Computed values

crystal & system & theory & remark & result \\
\hline
AlN:Yb (25 cat%), layered hexagonal structure with the layers fixed flat & zero pressure, one Al₃₆Yb₁₂N₄₈ SQS & HSE06 on r2SCAN+rVV10 geometries & this method missed its lab check; 4f levels left out & calculated VBM–CBM gap (counting any defect levels) 2.98 eV \\
ZrO₂:Sm (Pca2₁, 18.8% cation-site substitution, 4.69% of O sites vacant for charge balance) & zero pressure, one Zr₂₆Sm₆O₆₁ SQS & r2SCAN+rVV10 & not checked against measurements; the polar phase is strongly distorted; 4f levels left out & calculated VBM–CBM gap (counting any defect levels) 4.01 eV \\
180° domain wall on the (213̄0) plane in wurtzite GaN & kinked IDB*, kink spacing 2½ cells, migrating by kink motion, -1% biaxial strain perpendicular to the polar axis & HSE06 on r2SCAN+rVV10 geometries & not checked against measurements; small changes of the gap are unreliable & calculated VBM–CBM gap (of a single domain, on the supercell's k-mesh) 3.27 eV; calculated VBM–CBM gap (with the walls, on the supercell's k-mesh) 3.34 eV; valence band edge relative to the single-domain value -0.02 eV; CBM shift with respect to the single domain 0.04 eV \\
orthorhombic Pbcn HfO₂ & variable-cell relaxation to zero stress & HSE06 on r2SCAN+rVV10 geometries & - & calculated VBM–CBM gap 6.54 eV \\
rutile TiO₂ with 1 Ti replaced by Sn in a supercell of 8 formula units & coherent (101) epilayer on MoO₂ substrate, SG P1 & HSE06 on r2SCAN+rVV10 geometries & not checked against measurements; for one orientation of the dopants & calculated VBM–CBM gap 3.73 eV \\
HfO₂ + 3.12 at.% Sn (cation basis), orthorhombic Pbca, antipolar & zero pressure, one Hf₃₁SnO₆₄ SQS & r2SCAN+rVV10 & not checked against measurements & calculated VBM–CBM gap (counting any defect levels) 4.61 eV \\
AlN (wurtzite), Zn content 12.5% and Ge content 12.5% of cation sites & zero pressure, one Al₃₆Zn₆Ge₆N₄₈ SQS & DFT (LDA) & the same calculation in HSE06 missed its lab check & calculated VBM–CBM gap (counting any defect levels) 2.16 eV \\
polar orthorhombic (Pca21) ZrO2 with Ca on 3.12% of the cation sites and compensating vacancies on 1.56% of the O sites & (001) film at 0% biaxial strain, one quasi-random Zr31CaO63 cell & HSE06 on r2SCAN+rVV10 geometries & not checked against measurements & calculated VBM–CBM gap (counting any defect levels) 5.02 eV \\
GaN (wurtzite), Mg content 16.7% and Zr content 16.7% of cation sites & (0001) film, εxx = εyy = +2%, single SQS cell (Ga₃₂Mg₈Zr₈N₄₈) & r2SCAN+rVV10 & the same calculation in HSE06 missed its lab check & calculated VBM–CBM gap (counting any defect levels) 2.02 eV \\
La-doped wurtzite Ga₀.₇₅Sc₀.₂₅N with La on 8.33% of cation sites & zero pressure, one Ga₃₂Sc₁₂La₄N₄₈ SQS & HSE06 on r2SCAN+rVV10 geometries & this method missed its lab check & calculated VBM–CBM gap (counting any defect levels) 3.08 eV \\
antipolar orthorhombic (Pbca) Hf0.5Zr0.5O2 with Ti on 18.8% of the cation sites & stress-free, one quasi-random Hf13Zr13Ti6O64 cell & DFT (LDA) & not checked against measurements & calculated VBM–CBM gap (counting any defect levels) 2.70 eV \\
perovskite SrTiO₃/CaTiO₃ (111) superlattice & 1 and 1 cation planes in turn, stress-free, space group Pmn21 & DFT (LDA) & not checked against measurements & calculated VBM–CBM gap 2.28 eV \\
Hf₀.₅Zr₀.₅O₂ in the tetragonal P42/nmc structure with Ba replacing 3.12% of the cations, charge-balanced by vacancies on 1.56% of the O sites & coherent with the (001) plane of the polar phase at -1% biaxial strain, in its own most stable orientation, one SQS supercell (Zr₁₆Hf₁₅BaO₆₃) & HSE06 on r2SCAN+rVV10 geometries & not checked against measurements; the tetragonal cell is distorted, and is tetragonal only on average & calculated VBM–CBM gap (counting any defect levels) 5.55 eV \\
rutile TiO2 with 2 Y for Ti and 1 O vacancy in 8 formula units & lowest arrangement found, (110) film clamped to the lattice of MoO2, space group P1 & r2SCAN+rVV10 & not checked against measurements; the rutile cell is partly reconstructed; functionals give different space groups; for one orientation of the dopants & calculated VBM–CBM gap 3.01 eV \\
Si-doped t-ZrO₂ (P42/nmc, 6.25% Si on cation sites) & coherent with the (111) plane of the polar phase at -2% biaxial strain, in its own most stable orientation, one SQS supercell (Zr₃₀Si₂O₆₄) & HSE06 on r2SCAN+rVV10 geometries & not checked against measurements & calculated VBM–CBM gap (counting any defect levels) 5.70 eV \\
antipolar orthorhombic Pbca ZrO₂ with a beryllium cation fraction of 9.38% and a compensating oxygen-vacancy concentration of 4.69% of O sites & zero pressure, one Zr₂₉Be₃O₆₁ SQS & HSE06 on r2SCAN+rVV10 geometries & not checked against measurements & calculated VBM–CBM gap (counting any defect levels) 5.25 eV \\
perovskite-type SrTiO₃ in which barium replaces 4 of the strontium atoms in 8 formula units & one quasi-random cell, (001) film at +1% biaxial strain, space group Ama2 & DFT (LDA) & not checked against measurements; for one orientation of the dopants & calculated VBM–CBM gap 1.99 eV \\
Lu-substituted Al₀.₈₃Sc₀.₁₇N in the zinc blende structure, with a Lu cation site fraction of 2.08% & zero pressure, one Al₃₉Sc₈LuN₄₈ SQS & HSE06 on r2SCAN+rVV10 geometries & this method missed its lab check & calculated VBM–CBM gap (counting any defect levels) 4.14 eV \\
HfO₂:Ca (Pca2₁, 3.12% cation-site substitution, 1.56% of O sites vacant for charge balance) & (111) film under -1% biaxial strain, one quasirandom Hf₃₁CaO₆₃ supercell, lowest of the unconstrained polarization-reversal paths found, 32 f.u. reversed & HSE06 on r2SCAN+rVV10 geometries & - & calculated VBM–CBM gap (at the transition state) 5.35 eV \\
polar orthorhombic (Pca21) ZrO2 with Zn on 9.38% of the cation sites and compensating vacancies on 4.69% of the O sites & stress-free, one quasi-random Zr29Zn3O61 cell, uniform polarization reversal with oxygen crossing the cation planes, through Pbcm & HSE06 on r2SCAN+rVV10 geometries & - & calculated VBM–CBM gap (at the transition state) 4.68 eV \\
Sc-doped wurtzite GaN with Sc on 41.7% of cation sites & (0001)-oriented film at +2% epitaxial strain, biaxial, one Ga₂₈Sc₂₀N₄₈ special quasirandom structure, uniform switching through the hexagonal layered (h-BN-type) phase & HSE06 on r2SCAN+rVV10 geometries & - & calculated VBM–CBM gap (at the transition state) 2.90 eV \\
polar Pca2₁ phase of HfO₂ with 3.12 cat.% Sc and F on 1.56% of anion sites & σ = 0, one Hf₃₁ScO₆₃F SQS supercell, coherent polarization reversal with polar/spacer layer exchange & HSE06 on r2SCAN+rVV10 geometries & another path to the same state is lower & calculated VBM–CBM gap (at the transition state) 6.81 eV \\
Sc-doped wurtzite GaN with Sc on 25% of cation sites, filling adjacent (0001) planes one after another & stress-free conditions, Ga₃₆Sc₁₂N₄₈ computational cell, concerted polarization reversal of the whole cell via the layered hexagonal geometry & HSE06 on r2SCAN+rVV10 geometries & - & calculated VBM–CBM gap (at the transition state) 2.39 eV \\
SrTiO₃ perovskite & (001) film clamped to the lattice of SrMoO3, space group Ima2 & DD-PBE0 on r2SCAN+rVV10 geometries & not checked against measurements & calculated VBM–CBM gap 3.72 eV \\
monoclinic (P21/c) ZrO2 with Gd on 6.25% of the cation sites and compensating vacancies on 1.56% of the O sites & clamped to the polar phase's (111) plane at +1% biaxial strain, in its own lowest orientation, one quasi-random Zr30Gd2O63 cell & r2SCAN+rVV10 & not checked against measurements; 4f levels left out & calculated VBM–CBM gap (counting any defect levels) 3.93 eV \\
SrHfO₃ perovskite & P21/c phase, (111) film, biaxial strain of +2% & DFT-PBEsol & not checked against measurements & calculated VBM–CBM gap 4.03 eV \\
AlN (wurtzite), Ca content 16.7% and Ti content 16.7% of cation sites & unstressed, one Al₃₂Ca₈Ti₈N₄₈ SQS, +P to −P along the lowest unconstrained path located, 48 f.u. switched & HSE06 on r2SCAN+rVV10 geometries & - & calculated VBM–CBM gap (at the transition state) 2.26 eV \\
polar orthorhombic (Pca21) Hf0.5Zr0.5O2 with W on 12.5% of the cation sites and compensating vacancies on 6.25% of the cation sites & stress-free, one quasi-random Zr14Hf12W4O64 cell, uniform polarization reversal through the tetragonal structure & HSE06 on r2SCAN+rVV10 geometries & the polar phase is strongly distorted; the tetragonal structure is distorted & calculated VBM–CBM gap (at the transition state) 3.79 eV \\
Sc-doped wurtzite AlN with Sc on 16.7% of cation sites & (0001) film under -3% biaxial strain, one quasirandom Al₄₀Sc₈N₄₈ supercell, lowest of the unconstrained polarization-reversal paths found, 48 f.u. reversed & HSE06 on r2SCAN+rVV10 geometries & - & calculated VBM–CBM gap (at the transition state) 4.75 eV \\
antipolar orthorhombic (Pbca) ZrO2 with Al on 6.25% of the cation sites and compensating vacancies on 1.56% of the O sites & clamped to the polar phase's (001) plane at -2% biaxial strain, in its own lowest orientation, one quasi-random Zr30Al2O63 cell & DFT-PBEsol & not checked against measurements & calculated VBM–CBM gap (counting any defect levels) 3.58 eV \\
Hf₀.₅Zr₀.₅O₂:Co (Pca2₁, 6.25% cation-site substitution, 3.12% of O sites vacant for charge balance) & zero pressure, one Hf₁₅Zr₁₅Co₂O₆₂ SQS & DFT-PBEsol & not checked against measurements & calculated VBM–CBM gap (counting any defect levels) 0.30 eV \\
antipolar orthorhombic Pbca Hf₀.₅Zr₀.₅O₂ with an aluminum cation fraction of 6.25% and a compensating oxygen-vacancy concentration of 1.56% of O sites & coherent with the (111) plane of the polar phase at -2% biaxial strain, in its own most stable orientation, one SQS supercell (Hf₁₅Zr₁₅Al₂O₆₃) & HSE06 on r2SCAN+rVV10 geometries & not checked against measurements & calculated VBM–CBM gap (counting any defect levels) 5.04 eV \\